{"compound": "InGaTe5", "space_group": "Cmc2_1", "method": "rVV10", "shear modulus (VRH average) [GPa]": 9.66, "Hill Young's modulus EH [GPa]": 25.20, "ω_max(Γ) of the simulation cell [cm-1]": 212.0, "enthalpy of mixing ΔH_mix from the Cc end members In2Te5 and Ga2Te5 [meV per atom]": 6.436, "νH": 0.304}
{"compound": "Li2PbGeTe2SSe", "space_group": "Cm", "method": "MACE-MPA-0 (machine-learned potential)", "shear modulus (VRH average) [GPa]": 9.91, "Hill Young's modulus EH [GPa]": 25.00, "ω_max(Γ) of the simulation cell [cm-1]": 324.6, "enthalpy of mixing ΔH_mix from the Cm end members Li2PbGeS3Se and Li2PbGeTe3Se [meV per atom]": 10.01, "νH": 0.261, "polycrystalline P-wave velocity [km s⁻¹]": 2.484}
{"compound": "In2Al4N3Sb3", "space_group": "P3m1", "method": "MACE-MPA-0 (machine-learned potential)", "remark": "doubtful: it relaxed to a cell whose proportions differ from the given one's by over 8%", "shear modulus (VRH average) [GPa]": 15.48, "Hill Young's modulus EH [GPa]": 42.67, "elastic tensor component C11 [GPa]": 63.94, "elastic tensor component C12 [GPa]": 42.54, "elastic tensor component C13 [GPa]": 58.02, "elastic tensor component C33 [GPa]": 129.6}
{"compound": "PbAg2SiS3Se", "space_group": "P1", "method": "PET-OMAD-S (machine-learned potential)", "shear modulus (VRH average) [GPa]": 12.39, "Hill Young's modulus EH [GPa]": 33.48, "νH": 0.351, "polycrystalline P-wave velocity [km s⁻¹]": 3.020, "polycrystalline shear wave velocity [km s⁻¹]": 1.447, "ΘD (elastic) [K]": 173.0}
{"compound": "InGa2Al3As4Sb2", "space_group": "Cm", "method": "GGA-PBEsol", "shear modulus (VRH average) [GPa]": 32.51, "Hill Young's modulus EH [GPa]": 82.72, "ω_max(Γ) of the simulation cell [cm-1]": 351.9, "enthalpy of mixing ΔH_mix from the Cm end members In3Al3As4Sb2 and Ga3Al3As4Sb2 [meV per atom]": -0.338, "νH": 0.272, "empirically estimated Vickers hardness [GPa]": 4.910}
{"compound": "CdBe6S7", "space_group": "R3m", "method": "PET-MAD-S 1.6+D3(BJ) (machine-learned potential)", "shear modulus (VRH average) [GPa]": 53.25, "Hill Young's modulus EH [GPa]": 133.2, "elastic tensor component C11 [GPa]": 165.8, "elastic tensor component C12 [GPa]": 48.09, "elastic tensor component C13 [GPa]": 41.85, "elastic tensor component C33 [GPa]": 209.5}
{"compound": "YIn2AlN4", "space_group": "Cmmm", "method": "SevenNet-0 (machine-learned potential)", "shear modulus (VRH average) [GPa]": 79.20, "Hill Young's modulus EH [GPa]": 208.4, "νH": 0.316, "polycrystalline P-wave velocity [km s⁻¹]": 6.592, "polycrystalline shear wave velocity [km s⁻¹]": 3.420, "ΘD (elastic) [K]": 493.6}
{"compound": "In3Ga2B2P7", "space_group": "R3m", "method": "GGA-PBEsol", "shear modulus (VRH average) [GPa]": 40.31, "Hill Young's modulus EH [GPa]": 104.0, "elastic tensor component C11 [GPa]": 122.4, "elastic tensor component C12 [GPa]": 58.40, "elastic tensor component C13 [GPa]": 47.96, "elastic tensor component C33 [GPa]": 201.1}
{"compound": "zinc-blende ZnS", "space_group": "F-43m", "method": "GGA-PBEsol", "shear modulus (VRH average) [GPa]": 34.95, "Hill Young's modulus EH [GPa]": 91.38, "elastic tensor component C11 [GPa]": 107.2, "elastic tensor component C12 [GPa]": 64.97, "elastic tensor component C44 [GPa]": 48.98, "measured": "shear modulus 31.5 GPa (sphalerite, 298 K), Young's modulus 74.5 GPa (Cleartran grade), C11 104 GPa (cubic, single crystal), C12 62.7 GPa (zinc blende), C44 46.13 GPa (sphalerite, 298 K)"}
{"compound": "Sn3Si3N8", "space_group": "R-3m", "method": "MACE-MPA-0 (machine-learned potential)", "shear modulus (VRH average) [GPa]": 107.9, "Hill Young's modulus EH [GPa]": 273.4, "elastic tensor component C11 [GPa]": 360.6, "elastic tensor component C12 [GPa]": 133.8, "elastic tensor component C13 [GPa]": 95.27, "elastic tensor component C33 [GPa]": 394.1}
{"compound": "Cs2RbGaF6", "space_group": "C2/m", "method": "PET-MAD-S 1.6+D3(BJ) (machine-learned potential)", "shear modulus (VRH average) [GPa]": 17.50, "Hill Young's modulus EH [GPa]": 46.01, "ω_max(Γ) of the simulation cell [cm-1]": 532.1, "enthalpy of mixing ΔH_mix from the P-1 end members Rb3GaF6 and Cs3GaF6 [meV per atom]": -31.80, "νH": 0.315, "polycrystalline P-wave velocity [km s⁻¹]": 3.709}
{"compound": "Sc3SiTe2", "space_group": "Immm", "method": "PET-OMAD-S (machine-learned potential)", "shear modulus (VRH average) [GPa]": 47.36, "Hill Young's modulus EH [GPa]": 116.1, "νH": 0.226, "polycrystalline P-wave velocity [km s⁻¹]": 5.147, "polycrystalline shear wave velocity [km s⁻¹]": 3.062, "ΘD (elastic) [K]": 355.4}
{"compound": "SrLaIr4", "space_group": "F-43m", "method": "PET-OMat-S (machine-learned potential)", "shear modulus (VRH average) [GPa]": 52.15, "Hill Young's modulus EH [GPa]": 140.4, "elastic tensor component C11 [GPa]": 211.0, "elastic tensor component C12 [GPa]": 122.1, "elastic tensor component C44 [GPa]": 58.01, "νH": 0.346}
{"compound": "ZrMo5", "space_group": "P4/mmm", "method": "PET-OMat-S (machine-learned potential)", "shear modulus (VRH average) [GPa]": 82.88, "Hill Young's modulus EH [GPa]": 219.3, "elastic tensor component C11 [GPa]": 365.6, "elastic tensor component C12 [GPa]": 142.0, "elastic tensor component C13 [GPa]": 134.0, "elastic tensor component C33 [GPa]": 315.5}
{"compound": "Cs3K3BrCl2I3", "space_group": "Cm", "method": "GGA-PBEsol", "shear modulus (VRH average) [GPa]": 6.10, "Hill Young's modulus EH [GPa]": 15.76, "ω_max(Γ) of the simulation cell [cm-1]": 117.4, "enthalpy of mixing ΔH_mix from the R3m end members CsKBrI and CsKClI [meV per atom]": 0.949, "νH": 0.292, "polycrystalline P-wave velocity [km s⁻¹]": 2.473}
{"compound": "Cu3AlS4", "space_group": "I-42m", "method": "MACE-MPA-0 (machine-learned potential)", "shear modulus (VRH average) [GPa]": 24.94, "Hill Young's modulus EH [GPa]": 67.44, "elastic tensor component C11 [GPa]": 93.72, "elastic tensor component C12 [GPa]": 66.77, "elastic tensor component C13 [GPa]": 67.08, "elastic tensor component C33 [GPa]": 94.42}
{"compound": "NaLa2C3O9F", "space_group": "P-6m2", "method": "SevenNet-l3i5 (machine-learned potential)", "shear modulus (VRH average) [GPa]": 32.29, "Hill Young's modulus EH [GPa]": 86.09, "elastic tensor component C11 [GPa]": 153.1, "elastic tensor component C12 [GPa]": 79.33, "elastic tensor component C13 [GPa]": 43.71, "elastic tensor component C33 [GPa]": 140.7}
{"compound": "B7AlN4P4", "space_group": "P3m1", "method": "PET-OMat-S (machine-learned potential)", "shear modulus (VRH average) [GPa]": 105.2, "Hill Young's modulus EH [GPa]": 267.7, "elastic tensor component C11 [GPa]": 333.2, "elastic tensor component C12 [GPa]": 132.4, "elastic tensor component C13 [GPa]": 77.30, "elastic tensor component C33 [GPa]": 544.5}
{"compound": "Co2Al2GaSi", "space_group": "Imma", "method": "MACE-MPA-0 (machine-learned potential)", "shear modulus (VRH average) [GPa]": 54.76, "Hill Young's modulus EH [GPa]": 142.3, "νH": 0.299, "polycrystalline P-wave velocity [km s⁻¹]": 5.965, "polycrystalline shear wave velocity [km s⁻¹]": 3.195, "ΘD (elastic) [K]": 441.7}
{"compound": "ordered In0.25Al0.75N", "space_group": "Pm", "method": "PET-OMAD-S (machine-learned potential)", "shear modulus (VRH average) [GPa]": 93.22, "Hill Young's modulus EH [GPa]": 237.9, "νH": 0.276, "empirically estimated Vickers hardness [GPa]": 14.08, "polycrystalline P-wave velocity [km s⁻¹]": 8.186, "polycrystalline shear wave velocity [km s⁻¹]": 4.553}
{"compound": "Sr2BaCd", "space_group": "P4mm", "method": "SevenNet-0 (machine-learned potential)", "shear modulus (VRH average) [GPa]": 6.07, "Hill Young's modulus EH [GPa]": 15.99, "elastic tensor component C11 [GPa]": 26.87, "elastic tensor component C12 [GPa]": 8.12, "elastic tensor component C13 [GPa]": 11.31, "elastic tensor component C33 [GPa]": 17.41}
{"compound": "GaAlP2", "space_group": "R3m", "method": "PET-OMAD-S (machine-learned potential)", "shear modulus (VRH average) [GPa]": 39.23, "Hill Young's modulus EH [GPa]": 100.1, "elastic tensor component C11 [GPa]": 132.6, "elastic tensor component C12 [GPa]": 49.16, "elastic tensor component C13 [GPa]": 36.30, "elastic tensor component C33 [GPa]": 161.2}
{"compound": "Zn7SeS5Te", "space_group": "Cm", "method": "PET-OMAD-S (machine-learned potential)", "shear modulus (VRH average) [GPa]": 31.42, "Hill Young's modulus EH [GPa]": 81.78, "ω_max(Γ) of the simulation cell [cm-1]": 328.5, "enthalpy of mixing ΔH_mix from the Imm2 end members Zn7Se6Te and Zn7S6Te [meV per atom]": 1.587, "νH": 0.301, "polycrystalline P-wave velocity [km s⁻¹]": 4.842}
{"compound": "Zn4InHg3Al4", "space_group": "I4mm", "method": "PET-OMAD-S (machine-learned potential)", "shear modulus (VRH average) [GPa]": 14.00, "Hill Young's modulus EH [GPa]": 39.08, "ω_max(Γ) of the simulation cell [cm-1]": 296.4, "enthalpy of mixing ΔH_mix from the P4/nmm end members ZnInAl and ZnHgAl [meV per atom]": 3.578, "νH": 0.396, "polycrystalline P-wave velocity [km s⁻¹]": 3.155}
{"compound": "RuWO5", "space_group": "Amm2", "method": "PET-MAD-S 1.6 (machine-learned potential)", "shear modulus (VRH average) [GPa]": 87.51, "Hill Young's modulus EH [GPa]": 228.5, "νH": 0.306, "polycrystalline P-wave velocity [km s⁻¹]": 6.828, "polycrystalline shear wave velocity [km s⁻¹]": 3.612, "ΘD (elastic) [K]": 512.5}
{"compound": "RuAl7", "space_group": "Fmmm", "method": "GGA-PBEsol", "shear modulus (VRH average) [GPa]": 64.89, "Hill Young's modulus EH [GPa]": 164.4, "νH": 0.267, "polycrystalline P-wave velocity [km s⁻¹]": 7.134, "polycrystalline shear wave velocity [km s⁻¹]": 4.024, "ΘD (elastic) [K]": 540.2}
{"compound": "TiSnPtSe6", "space_group": "Cm", "method": "MACE-MPA-0+D3(BJ) (machine-learned potential)", "shear modulus (VRH average) [GPa]": 17.54, "Hill Young's modulus EH [GPa]": 45.62, "νH": 0.300}
{"compound": "Sc3Pb", "space_group": "P6_3/mmc", "method": "PET-OMat-S (machine-learned potential)", "shear modulus (VRH average) [GPa]": 32.77, "Hill Young's modulus EH [GPa]": 82.48, "elastic tensor component C11 [GPa]": 96.07, "elastic tensor component C12 [GPa]": 40.32, "elastic tensor component C13 [GPa]": 34.43, "elastic tensor component C33 [GPa]": 101.4}
{"compound": "Ba2Bi2O2Se3", "space_group": "C2/m", "method": "GGA-PBEsol", "shear modulus (VRH average) [GPa]": 23.37, "Hill Young's modulus EH [GPa]": 59.18, "νH": 0.266, "polycrystalline P-wave velocity [km s⁻¹]": 3.268, "polycrystalline shear wave velocity [km s⁻¹]": 1.845}
{"compound": "Ga4TeS3H4", "space_group": "P1", "method": "PET-OMat-S+D3(BJ) (machine-learned potential)", "shear modulus (VRH average) [GPa]": 12.12, "Hill Young's modulus EH [GPa]": 29.33, "ω_max(Γ) of the simulation cell [cm-1]": 4166, "νH": 0.211}
{"compound": "ScVB4", "space_group": "P6/mmm", "method": "PET-MAD-S 1.6 (machine-learned potential)", "shear modulus (VRH average) [GPa]": 194.6, "Hill Young's modulus EH [GPa]": 428.6, "elastic tensor component C11 [GPa]": 461.6, "elastic tensor component C12 [GPa]": 30.81, "elastic tensor component C13 [GPa]": 64.00, "elastic tensor component C33 [GPa]": 374.7}
{"compound": "MgSc2GeN4", "space_group": "I-42m", "method": "PET-OMat-S+D3(BJ) (machine-learned potential)", "shear modulus (VRH average) [GPa]": 53.68, "Hill Young's modulus EH [GPa]": 143.1, "elastic tensor component C11 [GPa]": 190.4, "elastic tensor component C12 [GPa]": 119.0, "elastic tensor component C13 [GPa]": 120.5, "elastic tensor component C33 [GPa]": 183.7}